First-principles data

According to r2SCAN+rVV10, a-Hf–La–Zr–Al–O–N (17.6 at.% Hf, 7.6 at.% La, 6.1 at.% Zr, 4.7 at.% Al, 60.1 at.% O and 3.8 at.% N) (remark: a learned potential made the glass; this method failed its lab check; its conductivities tend to be low) has a Allen-Feldman thermal conductivity at 300 K of 0.770 W/(m K) and a thermal diffusivity at 300 K of 0.327 mm²/s.
At the r2SCAN+rVV10 level, a-SiAsTe (atomic ratio Si:As:Te = 23:26:51) (remark: a learned potential made the glass) shows a density of 4.65 g/cm³.
According to r2SCAN, FeNiP amorphous alloy (atomic ratio Fe:Ni:P = 46:30:24) (remark: a learned potential made the glass; this method failed its lab check) has a vibrational thermal conductivity at 300 K of 0.82 W/(m K).
According to r2SCAN+rVV10, a-GeSbTeSe (atomic ratio Ge:Sb:Te:Se = 13:17:59:11) (remark: a learned potential made the glass) has a mean Born charge (Ge) of 2.43 e, a mean Born charge (Sb) of 3.53 e, a mean Born charge (Se) of -2.34 e and a mean Born charge (Te) of -1.17 e.
At the HSE06 level, holes trapped by the film itself in a-LaAlO3 (remark: this method failed its lab check; a learned potential made the glass) shows a standard deviation over sites of the transition level above valence band (+2/+1) of 0.11 eV, a standard deviation over sites of the transition level above valence band (+1/0) of 0.12 eV and a standard deviation over sites of the transition level above valence band (+2/0) of 0.10 eV.
According to HSE06, a-Si–Ta–Mg–O (17.3 at.% Si, 12.5 at.% Ta, 2.2 at.% Mg and 68 at.% O) (remark: a learned potential made the glass) has a calculated gap with tail states of 4.942 eV.
According to HSE06, a substitutional Sr impurity at the Si site (SrSi) in a-SiN1.333 (mean over sites) (remark: this method failed its lab check in oxides; a learned potential made the glass) has a transition level above valence band (0/-1) of 1.68 eV, a transition level below conduction band (0/-1) of 2.53 eV, a transition level above valence band (-1/-2) of 1.56 eV, a transition level below conduction band (-1/-2) of 2.65 eV, a transition level above valence band (0/-2) of 1.62 eV and a transition level below conduction band (0/-2) of 2.59 eV.
According to r2SCAN+rVV10, a-GeSbTe (atomic ratio Ge:Sb:Te = 34:34:32) (remark: a learned potential made the glass; its conductivities tend to be high) has a Cahill-Pohl minimum thermal conductivity at 300 K of 0.32 W/(m K), a Cahill-Pohl minimum thermal conductivity at high temperature of 0.33 W/(m K), a longitudinal speed of sound of 2.70 km/s and a transverse speed of sound of 1.52 km/s.